Relaxed structures from a DFT study of Ga on In's site at the In core of the 30° Shockley partial in InP (F-43m)

They can include metastable forms and reference structures, such as a clean host or a free molecule. Learned potentials proposed many of the starting structures, and made any amorphous part.

The defect in the dipole's cell (GaIn287P288, charge -2), relaxed in r2SCAN:
576
Lattice="22.3452 -20.4671 0.9988 21.172 20.4671 -0.9253 0 0 16.707" pbc="T T T"
P 13.003 9.794 -0.407
In 27.549 7.219 -0.258
P 27.513 9.775 -0.257
In 15.431 10.635 -0.275
In 29.91 10.636 -0.341
P 17.895 6.388 -0.227
P 25.143 6.374 -0.197
In 20.313 7.227 -0.192
P 20.283 9.783 -0.206
In 22.696 10.629 -0.202
P 15.463 13.199 -0.249
P 22.697 13.185 -0.161
In 17.888 14.044 -0.17
In 25.103 14.035 -0.197
In 25.227 3.819 -0.136
P 17.962 16.603 -0.074
P 25.129 16.59 -0.11
In 20.385 17.47 -0.052
In 15.857 0.441 0.036
In 22.943 0.415 0.022
P 13.52 -0.482 0.141
In 28.011 -2.954 0.232
In 13.548 -3.035 0.295
P 32.975 -3.736 0.365
In 11.177 -6.568 0.486
In 32.948 -6.317 0.482
P 11.225 -4.053 0.497
P 8.739 -7.29 0.622
In 6.347 -3.007 0.743
In 35.411 -2.916 0.851
P 6.39 -0.444 0.879
In 4.057 0.469 0.998
P 42.956 -0.438 1.104
In 40.562 0.427 1.17
P 4.399 3.005 1.246
P 35.608 -0.381 1.278
In 6.855 3.833 1.308
P 6.919 6.392 1.419
In 35.886 3.887 1.497
P 9.971 -0.639 1.646
P 33.452 3.173 1.568
P 35.966 6.437 1.559
In 9.359 7.21 1.616
P 11.889 2.923 1.719
In 31.158 7.249 1.678
P 31.138 9.801 1.717
In 11.793 10.677 1.664
In 14.301 3.824 1.845
P 14.242 6.384 1.762
P 28.764 6.386 1.822
P 16.651 9.789 1.824
In 26.311 10.626 1.838
P 26.462 2.977 1.943
In 28.869 3.829 1.858
P 21.526 6.377 1.903
In 16.666 7.229 1.851
In 23.937 7.224 1.892
P 23.903 9.78 1.883
In 19.071 10.634 1.881
P 19.089 13.193 1.921
P 26.305 13.182 1.877
In 21.503 14.046 1.938
P 31.266 -0.448 1.974
P 19.19 2.976 1.955
In 21.603 3.822 1.968
P 21.563 16.604 2.033
In 23.975 17.469 2.005
P 24.184 -0.436 2.107
In 12.243 0.412 2.145
In 19.35 0.427 2.134
In 26.584 0.423 2.066
P 16.951 -0.429 2.184
P 19.519 -17.48 2.3
In 21.927 -16.618 2.252
P 22.002 -14.059 2.335
In 24.419 -13.208 2.34
In 21.996 -6.389 2.338
P 21.933 -3.834 2.261
In 17.103 -2.981 2.298
In 24.347 -2.987 2.267
In 33.494 0.712 2.293
In 17.196 -13.193 2.397
P 17.2 -10.639 2.426
P 24.444 -10.648 2.37
In 19.608 -9.792 2.374
In 26.866 -9.802 2.414
P 19.584 -7.236 2.357
P 26.857 -7.242 2.382
In 14.753 -6.409 2.446
P 14.711 -3.854 2.407
P 29.235 -3.829 2.353
In 31.656 -2.946 2.391
In 29.28 -6.388 2.457
In 9.963 -3.102 2.484
P 31.725 -10.679 2.559
In 12.374 -9.827 2.563
P 12.358 -7.277 2.608
P 34.162 -7.213 2.598
In 7.534 -6.439 2.718
In 36.595 -6.392 2.828
P 7.56 -3.889 2.781
In 7.822 0.428 2.813
P 36.654 -3.83 2.921
In 39.101 -3.004 3.02
P 2.968 -0.438 3.106
P 39.36 -0.454 3.238
In 0.579 0.437 3.165
In 36.968 0.379 3.347
P 8.129 2.93 3.379
P 37.062 2.965 3.556
In 10.589 3.725 3.749
P 10.582 6.312 3.726
In 34.774 7.271 3.664
In 32.376 3.989 3.759
P 32.346 6.517 3.789
In 12.998 7.215 3.834
P 13.004 9.791 3.771
In 29.932 10.64 3.819
In 27.559 7.235 3.912
P 27.526 9.79 3.915
In 15.428 10.642 3.903
P 15.452 13.207 3.93
P 15.528 2.971 3.972
P 30.038 2.969 3.954
In 17.954 3.818 4.027
In 25.239 3.823 4.026
P 17.887 6.376 3.951
P 25.155 6.379 3.975
In 20.306 7.223 3.986
P 20.285 9.782 3.97
In 22.699 10.633 3.975
P 22.713 13.193 4.015
In 17.877 14.045 4.012
In 25.123 14.05 3.98
In 30.123 0.391 4.1
P 22.833 2.974 4.059
P 17.939 16.604 4.116
P 25.189 16.612 4.064
In 20.36 17.466 4.13
P 20.589 -0.434 4.208
P 27.734 -0.448 4.194
In 15.659 0.425 4.234
In 22.983 0.422 4.188
P 23.12 -17.472 4.339
In 25.543 -16.611 4.342
In 20.723 -2.986 4.345
In 18.289 -16.628 4.388
P 25.625 -14.053 4.434
In 20.791 -13.209 4.428
P 23.208 -7.241 4.434
In 18.38 -6.392 4.449
P 18.322 -3.839 4.379
P 25.566 -3.843 4.375
In 27.986 -2.99 4.417
P 13.222 -0.438 4.367
P 18.382 -14.066 4.472
In 28.052 -13.207 4.499
P 20.81 -10.648 4.461
P 28.089 -10.643 4.514
In 16.002 -9.798 4.526
In 23.225 -9.799 4.455
P 15.978 -7.248 4.518
In 25.628 -6.399 4.46
P 32.989 -3.724 4.539
In 13.478 -2.987 4.473
P 13.603 -10.654 4.622
In 30.518 -9.791 4.627
P 30.531 -7.216 4.565
In 11.114 -6.362 4.669
In 32.951 -6.308 4.657
P 11.061 -3.773 4.691
P 8.736 -7.272 4.792
In 6.433 -3.001 4.912
In 35.451 -2.963 5.022
P 6.732 -0.442 5.006
In 4.289 0.429 5.141
In 33.593 0.685 5.102
P 42.87 -0.44 5.294
In 40.48 0.431 5.374
P 4.435 2.984 5.414
P 35.824 -0.461 5.48
In 6.878 3.817 5.463
P 6.929 6.381 5.582
In 35.945 3.902 5.677
P 35.977 6.45 5.741
P 33.552 3.13 5.841
In 9.363 7.21 5.783
In 11.792 10.679 5.838
P 11.842 2.884 5.924
P 14.23 6.362 5.944
In 31.14 7.297 5.896
P 31.13 9.839 5.909
In 14.272 3.794 6.036
In 28.821 3.833 6.023
P 28.759 6.391 5.996
In 16.656 7.219 6.027
P 16.648 9.782 5.998
In 26.312 10.619 6.014
P 19.198 2.977 6.126
P 26.425 2.972 6.128
In 21.611 3.821 6.14
P 21.529 6.376 6.077
In 23.94 7.219 6.064
P 23.905 9.775 6.058
In 19.07 10.628 6.056
P 19.093 13.188 6.093
P 26.3 13.173 6.058
In 21.507 14.045 6.109
P 31.481 -0.369 6.17
P 21.571 16.604 6.197
In 23.982 17.479 6.162
P 16.97 -0.435 6.281
P 24.156 -0.443 6.301
In 19.364 0.427 6.268
In 26.547 0.418 6.272
In 21.904 -16.615 6.428
P 21.928 -3.837 6.448
P 19.489 -17.476 6.47
P 21.994 -14.056 6.512
In 24.41 -13.199 6.518
P 24.444 -10.64 6.546
P 19.584 -7.235 6.542
In 21.996 -6.391 6.52
P 14.711 -3.857 6.534
P 29.262 -3.807 6.527
In 17.103 -2.986 6.454
In 24.341 -2.993 6.45
In 17.207 -13.186 6.574
P 17.205 -10.633 6.611
In 19.613 -9.79 6.556
In 26.868 -9.794 6.594
P 26.867 -7.232 6.559
In 14.759 -6.41 6.604
In 29.292 -6.371 6.634
In 31.685 -2.896 6.565
In 12.095 0.396 6.562
P 31.725 -10.68 6.733
In 12.376 -9.823 6.702
P 12.361 -7.276 6.698
P 34.158 -7.212 6.775
In 7.531 -6.458 6.902
In 9.928 -3.097 6.918
In 36.59 -6.394 7.019
P 7.53 -3.911 7
P 36.639 -3.834 7.132
In 39.079 -2.99 7.211
P 2.995 -0.425 7.194
In 7.68 0.447 7.236
In 0.599 0.438 7.281
P 39.292 -0.436 7.464
In 36.898 0.459 7.609
P 8.085 2.967 7.579
P 9.929 -0.63 7.751
P 37.083 3.014 7.766
In 34.762 7.287 7.84
In 10.56 3.745 7.94
P 10.572 6.327 7.905
P 13.003 9.795 7.947
In 32.366 3.914 7.953
P 32.353 6.465 7.96
In 12.994 7.22 8.009
In 29.911 10.64 8.012
P 15.562 2.976 8.145
P 30.003 3.005 8.124
P 17.896 6.389 8.126
In 27.551 7.218 8.095
P 20.286 9.782 8.147
P 27.515 9.774 8.096
In 15.431 10.636 8.079
P 15.462 13.2 8.106
In 30.194 0.459 8.208
P 22.817 2.968 8.243
In 17.975 3.835 8.2
In 25.223 3.819 8.216
P 25.145 6.374 8.156
In 20.315 7.226 8.161
In 22.699 10.627 8.151
P 22.7 13.184 8.192
In 17.887 14.046 8.183
In 25.106 14.034 8.156
P 25.131 16.589 8.243
P 27.798 -0.429 8.342
P 17.959 16.605 8.28
In 20.383 17.472 8.301
P 20.539 -0.431 8.393
In 15.858 0.442 8.389
In 22.943 0.415 8.375
P 23.119 -17.472 8.502
In 25.546 -16.614 8.5
In 20.704 -2.983 8.523
P 13.52 -0.48 8.494
In 18.316 -16.617 8.584
P 25.626 -14.056 8.599
In 20.797 -13.204 8.61
P 20.818 -10.645 8.639
In 23.232 -9.796 8.635
P 23.217 -7.238 8.611
In 18.365 -6.387 8.627
In 25.636 -6.392 8.636
P 18.297 -3.831 8.558
P 25.58 -3.834 8.55
In 13.549 -3.033 8.648
In 28 -2.975 8.586
P 18.389 -14.057 8.654
In 28.057 -13.221 8.666
P 28.089 -10.653 8.689
In 15.987 -9.792 8.704
P 15.957 -7.237 8.699
P 30.527 -7.221 8.742
P 32.972 -3.732 8.719
P 13.576 -10.625 8.799
In 30.516 -9.796 8.803
In 11.179 -6.566 8.839
In 32.947 -6.313 8.836
P 11.226 -4.051 8.851
P 8.74 -7.286 8.975
In 6.35 -3.01 9.096
In 35.408 -2.915 9.209
P 6.391 -0.446 9.232
In 4.058 0.468 9.351
P 42.949 -0.436 9.457
In 40.553 0.428 9.523
P 35.602 -0.38 9.647
P 4.398 3.004 9.598
In 6.854 3.833 9.66
P 6.918 6.392 9.772
In 35.916 3.893 9.881
P 35.968 6.444 9.912
P 9.971 -0.639 10.001
In 9.358 7.21 9.969
In 11.793 10.679 10.017
P 11.89 2.923 10.072
P 33.507 3.155 10.065
P 14.242 6.384 10.116
In 31.146 7.286 10.057
P 31.132 9.831 10.085
In 14.302 3.824 10.198
In 28.83 3.827 10.237
P 28.763 6.387 10.178
In 16.667 7.229 10.204
In 23.939 7.222 10.247
P 16.652 9.789 10.177
P 23.906 9.778 10.237
In 19.072 10.633 10.233
In 26.314 10.625 10.193
P 26.306 13.181 10.231
P 31.275 -0.443 10.338
P 19.194 2.977 10.31
P 26.432 2.971 10.309
In 21.607 3.822 10.326
P 21.528 6.377 10.257
P 19.09 13.193 10.273
In 21.505 14.045 10.29
In 26.58 0.417 10.421
P 21.564 16.604 10.385
In 23.976 17.469 10.357
P 16.951 -0.426 10.538
P 24.18 -0.44 10.461
In 12.243 0.412 10.498
In 19.351 0.428 10.488
In 21.918 -16.619 10.608
P 21.931 -3.835 10.615
In 24.344 -2.991 10.622
P 19.507 -17.479 10.661
P 22 -14.06 10.69
In 24.417 -13.21 10.695
P 24.443 -10.65 10.725
In 19.61 -9.791 10.729
P 19.585 -7.236 10.71
P 26.857 -7.244 10.737
In 21.997 -6.39 10.692
P 29.233 -3.832 10.707
In 17.104 -2.979 10.652
In 31.653 -2.944 10.746
In 33.505 0.694 10.721
In 17.199 -13.189 10.751
P 17.202 -10.636 10.779
In 26.865 -9.805 10.769
In 14.755 -6.404 10.801
In 29.279 -6.39 10.811
P 14.712 -3.849 10.761
In 9.964 -3.103 10.838
P 31.725 -10.679 10.912
In 12.376 -9.818 10.92
P 12.359 -7.269 10.963
P 34.161 -7.211 10.951
In 7.537 -6.443 11.075
P 7.561 -3.892 11.136
In 36.594 -6.389 11.183
In 7.822 0.427 11.166
P 36.651 -3.828 11.279
In 39.099 -3.003 11.375
P 2.968 -0.438 11.458
In 0.58 0.437 11.516
P 39.357 -0.452 11.596
In 36.966 0.383 11.715
P 8.129 2.93 11.731
P 37.06 2.967 11.95
In 34.772 7.27 12.019
In 10.589 3.725 12.102
P 10.582 6.312 12.079
P 13.004 9.791 12.124
In 32.371 3.991 12.207
P 32.344 6.518 12.151
In 12.998 7.216 12.186
In 29.932 10.64 12.195
P 15.528 2.971 12.325
P 30.032 2.967 12.314
P 17.887 6.376 12.305
P 25.155 6.379 12.333
In 20.306 7.222 12.339
In 27.558 7.236 12.269
P 20.286 9.781 12.323
P 27.526 9.791 12.273
In 15.428 10.641 12.256
In 22.7 10.633 12.328
P 15.453 13.206 12.283
In 25.123 14.05 12.333
P 22.833 2.973 12.422
In 17.954 3.818 12.381
In 25.24 3.823 12.4
P 22.714 13.193 12.367
In 17.878 14.045 12.364
P 25.189 16.612 12.417
P 27.729 -0.45 12.549
In 22.983 0.421 12.543
In 30.118 0.389 12.458
P 17.941 16.603 12.468
In 20.362 17.465 12.482
P 20.589 -0.435 12.562
In 15.659 0.425 12.588
P 23.121 -17.472 12.69
In 25.544 -16.612 12.694
P 18.322 -3.839 12.734
P 25.564 -3.844 12.73
In 20.723 -2.987 12.7
P 13.222 -0.438 12.721
In 18.287 -16.628 12.761
P 18.382 -14.065 12.828
P 25.625 -14.054 12.787
In 20.791 -13.209 12.783
P 20.81 -10.649 12.816
In 23.225 -9.8 12.81
P 23.207 -7.242 12.788
In 18.38 -6.393 12.803
In 25.627 -6.4 12.814
In 13.478 -2.986 12.828
In 27.984 -2.991 12.77
In 28.052 -13.207 12.853
P 28.089 -10.643 12.869
In 16.002 -9.799 12.88
P 15.978 -7.248 12.873
P 30.531 -7.216 12.92
P 32.987 -3.723 12.894
P 13.603 -10.655 12.976
In 30.518 -9.791 12.981
In 11.114 -6.362 13.027
In 32.951 -6.307 13.011
P 11.061 -3.773 13.046
P 8.736 -7.271 13.155
In 6.434 -3.001 13.265
In 35.447 -2.955 13.379
P 6.732 -0.442 13.359
In 4.29 0.429 13.493
In 33.574 0.71 13.532
P 42.877 -0.441 13.647
In 40.488 0.431 13.726
P 35.815 -0.451 13.846
P 4.437 2.984 13.766
In 6.879 3.817 13.816
P 6.93 6.381 13.936
In 35.9 3.896 14.065
P 35.972 6.442 14.095
In 9.364 7.21 14.137
In 11.793 10.678 14.191
P 11.841 2.884 14.277
P 33.486 3.155 14.344
P 14.229 6.362 14.297
In 31.151 7.261 14.276
P 31.135 9.81 14.278
In 14.271 3.794 14.389
In 28.855 3.836 14.402
P 21.528 6.376 14.432
P 28.757 6.392 14.352
In 16.655 7.218 14.38
In 23.938 7.221 14.419
P 16.648 9.781 14.351
P 23.902 9.777 14.412
In 19.069 10.628 14.409
In 26.309 10.62 14.369
P 19.093 13.188 14.446
P 26.298 13.174 14.413
P 31.462 -0.382 14.532
P 19.196 2.976 14.482
P 26.452 2.977 14.495
In 21.608 3.821 14.498
In 21.507 14.045 14.461
P 21.572 16.604 14.55
In 23.982 17.478 14.514
P 16.969 -0.437 14.635
In 19.363 0.425 14.623
In 26.548 0.422 14.628
P 24.158 -0.44 14.656
P 19.502 -17.478 14.829
In 21.913 -16.614 14.782
P 21.929 -3.836 14.802
In 17.101 -2.989 14.808
In 24.342 -2.991 14.805
P 21.996 -14.056 14.866
In 17.202 -13.192 14.929
In 24.412 -13.198 14.872
P 24.444 -10.639 14.9
In 19.609 -9.792 14.911
In 26.868 -9.794 14.949
P 19.583 -7.237 14.896
P 26.866 -7.232 14.913
In 21.995 -6.392 14.874
P 14.71 -3.861 14.889
P 29.259 -3.808 14.881
In 31.681 -2.905 14.923
In 12.095 0.397 14.916
P 17.201 -10.638 14.965
In 14.757 -6.415 14.959
In 29.29 -6.372 14.988
P 31.726 -10.68 15.086
In 12.374 -9.832 15.059
P 12.359 -7.283 15.054
P 34.159 -7.212 15.128
In 7.528 -6.455 15.261
In 9.927 -3.098 15.272
In 36.591 -6.394 15.371
P 7.529 -3.909 15.355
P 36.641 -3.834 15.482
P 2.999 -0.426 15.547
In 39.082 -2.993 15.563
In 0.603 0.438 15.634
In 7.68 0.448 15.589
P 39.307 -0.44 15.816
P 8.085 2.967 15.933
In 36.918 0.454 15.96
P 9.929 -0.63 16.104
P 37.095 3.008 16.118
In 34.736 7.243 16.195
In 10.56 3.745 16.293
Ga 32.367 3.912 16.322
P 10.572 6.326 16.258
P 32.352 6.309 16.313
In 12.994 7.219 16.363
P 15.559 2.974 16.498
P 30.146 3.063 16.471
In 30.212 0.499 16.561
P 22.821 2.969 16.597
In 17.971 3.835 16.553
P 20.539 -0.433 16.746
P 27.815 -0.402 16.696
P 23.127 -17.473 16.856
In 18.323 -16.615 16.936
In 25.552 -16.614 16.853
P 18.295 -3.837 16.912
P 25.59 -3.823 16.904
In 20.702 -2.986 16.877
P 18.391 -14.056 17.007
P 25.628 -14.056 16.952
In 20.798 -13.202 16.963
In 28.058 -13.22 17.019
P 28.09 -10.653 17.042
P 20.819 -10.643 16.993
In 23.233 -9.792 16.988
P 23.221 -7.233 16.965
In 18.358 -6.395 16.981
In 25.64 -6.382 16.989
In 15.972 -9.812 17.057
P 15.951 -7.253 17.052
P 30.528 -7.221 17.096
P 13.561 -10.661 17.153
In 30.517 -9.796 17.156
